Calculations on Al1 Ni3 Y1 Zn1 [P2/m, #10] with r²SCAN yield a C46 of -7.3 GPa.

With r²SCAN, we obtain for Mo3 Rh1 Ti4 [Pmmm, #47] an ε2^inter(3 eV) of 19 and an ε2^inter(5 eV) of 12.

With r²SCAN, we obtain for In1 Li1 O6 Si2 [C2/c, #15] a C11 of 156 GPa, a C12 of 83.3 GPa, a C13 of 58.3 GPa, a C22 of 159 GPa, a C23 of 85.6 GPa and a C33 of 283 GPa.

Calculations on La2ScZnO [P4/mmm] with r²SCAN yield a Zn 3d PDOS per atom integrated over occupied states of 10, a mean energy of the filled zinc 3d states measured from the Fermi level of -6.94 eV, an O 2p PDOS per atom integrated over occupied states of 4.8 and a mean energy of the filled oxygen 2p states measured from the Fermi level of -5.93 eV.